Calculations on Pd13Te2 (No. 2) with r²SCAN yield a Te-site V_zz of -5.90 ×10²¹ V/m² and an EFG asymmetry parameter η at the Te site of 0.61.
With r²SCAN, we obtain for Mn4ZnSnC2 (P-6m2) a Zn-site V_zz of -5.87 ×10²¹ V/m², an EFG asymmetry parameter η at the Zn site of 0.00, a Zn quadrupolar coupling constant C_Q (absolute value) of 17.3 MHz, a highest Zn NQR frequency of 5.20 MHz, a Sn-site V_zz of -15.5 ×10²¹ V/m² and an EFG asymmetry parameter η at the Sn site of 0.00.